DFT results

HSE06 on r2SCAN+rVV10 geometries run on Li-B codoped zincblende ZnO with 16.7% and 16.7% of the cations replaced, respectively, stress-free, one quasi-random Zn32Li8B8O48 cell (remark: not checked against measurements) finished: VBM relative to wurtzite, aligned at the anions = -0.17 eV, conduction band minimum relative to that of the wurtzite phase, anion-aligned = -0.07 eV
HSE06 on r2SCAN+rVV10 geometries run on rock salt Al0.75Sc0.25N with Lu on 12.5% of the cation sites, stress-free, one quasi-random Al30Sc12Lu6N48 cell (remark: not checked against measurements) finished: VBM relative to wurtzite, aligned at the anions = 1.24 eV, conduction band minimum relative to that of the wurtzite phase, anion-aligned = -1.20 eV
HSE06 on r2SCAN+rVV10 geometries run on layered hexagonal (held flat) AlN with Cr on 25% of the cation sites, stress-free, one quasi-random Al36Cr12N48 cell (remark: not checked against measurements; an electronic state is unsure) finished: VBM relative to wurtzite, aligned at the anions = -0.55 eV, conduction band minimum relative to that of the wurtzite phase, anion-aligned = 0.23 eV
HSE06 on r2SCAN+rVV10 geometries run on rock salt GaN with Sc on 33.3% of the cation sites, stress-free, one quasi-random Ga32Sc16N48 cell (remark: not checked against measurements) finished: VBM relative to wurtzite, aligned at the anions = 0.61 eV, conduction band minimum relative to that of the wurtzite phase, anion-aligned = -0.07 eV
HSE06 on r2SCAN+rVV10 geometries run on ZnO, layered hexagonal, buckling suppressed by constraint, Sr dopant on 25% of cation sites, stress-free, one quasi-random Zn36Sr12O48 cell (remark: not checked against measurements) finished: VBM relative to wurtzite, aligned at the anions = 0.02 eV, conduction band minimum relative to that of the wurtzite phase, anion-aligned = 0.00 eV
HSE06 on r2SCAN+rVV10 geometries run on Mg/Sn co-doped rocksalt AlN with 12.5% Mg and 12.5% Sn on the cation sites, stress-free, one quasi-random Al36Mg6Sn6N48 cell (remark: not checked against measurements) finished: VBM relative to wurtzite, aligned at the anions = -0.17 eV, conduction band minimum relative to that of the wurtzite phase, anion-aligned = 1.38 eV
HSE06 on r2SCAN+rVV10 geometries run on AlN, layered hexagonal, buckling suppressed by constraint, cation-site dopants Ca (25%) and Ti (25%), stress-free, one quasi-random Al24Ca12Ti12N48 cell (remark: not checked against measurements) finished: VBM relative to wurtzite, aligned at the anions = 0.45 eV, conduction band minimum relative to that of the wurtzite phase, anion-aligned = -0.46 eV
HSE06 on r2SCAN+rVV10 geometries run on Mg/Zr co-doped rocksalt AlN with 8.33% Mg and 8.33% Zr on the cation sites, stress-free, one quasi-random Al40Mg4Zr4N48 cell (remark: not checked against measurements) finished: VBM relative to wurtzite, aligned at the anions = 0.49 eV, conduction band minimum relative to that of the wurtzite phase, anion-aligned = -0.20 eV
HSE06 on r2SCAN+rVV10 geometries run on zinc blende Al0.83Sc0.17N with Gd on 2.08% of the cation sites, stress-free, one quasi-random Al39Sc8GdN48 cell (remark: not checked against measurements; 4f levels left out) finished: VBM relative to wurtzite, aligned at the anions = 0.09 eV, conduction band minimum relative to that of the wurtzite phase, anion-aligned = -0.92 eV
HSE06 on r2SCAN+rVV10 geometries run on cubic zinc-blende AlN with 25% of the cations substituted by Lu, stress-free, one quasi-random Al36Lu12N48 cell (remark: not checked against measurements) finished: VBM relative to wurtzite, aligned at the anions = -0.12 eV, conduction band minimum relative to that of the wurtzite phase, anion-aligned = -0.54 eV
HSE06 on r2SCAN+rVV10 geometries run on rock salt AlN with Ga on 83.3% of the cation sites, stress-free, one quasi-random Ga40Al8N48 cell (remark: not checked against measurements) finished: VBM relative to wurtzite, aligned at the anions = 0.29 eV, conduction band minimum relative to that of the wurtzite phase, anion-aligned = -0.93 eV
HSE06 on r2SCAN+rVV10 geometries run on planar-constrained hexagonal h-Zn0.67Mg0.33O doped with Ga on 12.5% of cation sites and charge-balanced by 6.25% cation vacancies, stress-free, one quasi-random Zn23Mg16Ga6O48 cell (remark: not checked against measurements) finished: VBM relative to wurtzite, aligned at the anions = 0.19 eV, conduction band minimum relative to that of the wurtzite phase, anion-aligned = 0.10 eV
HSE06 on r2SCAN+rVV10 geometries run on GaN, layered hexagonal, buckling suppressed by constraint, Sc dopant on 29.2% of cation sites, stress-free, one quasi-random Ga34Sc14N48 cell (remark: not checked against measurements) finished: VBM relative to wurtzite, aligned at the anions = 0.85 eV, conduction band minimum relative to that of the wurtzite phase, anion-aligned = -0.03 eV
HSE06 on r2SCAN+rVV10 geometries run on GaN, layered hexagonal, buckling suppressed by constraint, La dopant on 33.3% of cation sites, stress-free, one quasi-random Ga32La16N48 cell (remark: not checked against measurements) finished: VBM relative to wurtzite, aligned at the anions = 0.21 eV, conduction band minimum relative to that of the wurtzite phase, anion-aligned = -0.07 eV
HSE06 on r2SCAN+rVV10 geometries run on AlN, layered hexagonal, buckling suppressed by constraint, cation-site dopants Zn (6.25%) and W (2.08%), stress-free, one quasi-random Al44Zn3WN48 cell (remark: not checked against measurements) finished: VBM relative to wurtzite, aligned at the anions = 0.75 eV, conduction band minimum relative to that of the wurtzite phase, anion-aligned = 0.07 eV
HSE06 on r2SCAN+rVV10 geometries run on cubic zinc-blende ZnO with 16.7% of the cations substituted by Be, stress-free, one quasi-random Zn40Be8O48 cell (remark: not checked against measurements) finished: VBM relative to wurtzite, aligned at the anions = 0.01 eV, conduction band minimum relative to that of the wurtzite phase, anion-aligned = -0.12 eV
HSE06 on r2SCAN+rVV10 geometries run on layered hexagonal (held flat) GaN with As on 8.33% of the anion sites, stress-free, Ga48N44As4 cell (remark: not checked against measurements) finished: VBM relative to wurtzite, aligned at the anions = 0.17 eV, conduction band minimum relative to that of the wurtzite phase, anion-aligned = -0.16 eV
HSE06 on r2SCAN+rVV10 geometries run on rs-Ga0.75Sc0.25N with 8.33 cation% Gd, stress-free, one quasi-random Ga32Sc12Gd4N48 cell (remark: not checked against measurements; 4f levels left out) finished: VBM relative to wurtzite, aligned at the anions = 0.59 eV, conduction band minimum relative to that of the wurtzite phase, anion-aligned = -0.25 eV
HSE06 on r2SCAN+rVV10 geometries run on rock salt Al0.67Sc0.33N with Gd on 4.17% of the cation sites, stress-free, one quasi-random Al30Sc16Gd2N48 cell (remark: not checked against measurements; 4f levels left out) finished: VBM relative to wurtzite, aligned at the anions = 1.20 eV, conduction band minimum relative to that of the wurtzite phase, anion-aligned = -1.03 eV
HSE06 on r2SCAN+rVV10 geometries run on AlN, layered hexagonal, buckling suppressed by constraint, cation-site dopants Mg (25%) and Si (25%), stress-free, one quasi-random Al24Mg12Si12N48 cell (remark: not checked against measurements) finished: VBM relative to wurtzite, aligned at the anions = 0.42 eV, conduction band minimum relative to that of the wurtzite phase, anion-aligned = -0.32 eV
HSE06 on r2SCAN+rVV10 geometries run on zinc blende Zn0.67Mg0.33O with Sr on 8.33% of the cation sites, stress-free, one quasi-random Zn28Mg16Sr4O48 cell (remark: not checked against measurements) finished: VBM relative to wurtzite, aligned at the anions = 0.00 eV, conduction band minimum relative to that of the wurtzite phase, anion-aligned = -0.08 eV
HSE06 on r2SCAN+rVV10 geometries run on ZnO, layered hexagonal, buckling suppressed by constraint, Mg dopant on 4.17% of cation sites, stress-free, one quasi-random Zn46Mg2O48 cell (remark: not checked against measurements) finished: VBM relative to wurtzite, aligned at the anions = -0.08 eV, conduction band minimum relative to that of the wurtzite phase, anion-aligned = 0.05 eV
HSE06 on r2SCAN+rVV10 geometries run on cubic zinc-blende Al0.67Sc0.33N with 16.7% of the cations substituted by Ga, stress-free, one quasi-random Al24Sc16Ga8N48 cell (remark: not checked against measurements) finished: VBM relative to wurtzite, aligned at the anions = -0.18 eV, conduction band minimum relative to that of the wurtzite phase, anion-aligned = -0.67 eV
HSE06 on r2SCAN+rVV10 geometries run on AlN, layered hexagonal, buckling suppressed by constraint, Sc dopant on 20.8% of cation sites, stress-free, one quasi-random Al38Sc10N48 cell (remark: not checked against measurements) finished: VBM relative to wurtzite, aligned at the anions = 1.36 eV, conduction band minimum relative to that of the wurtzite phase, anion-aligned = -0.33 eV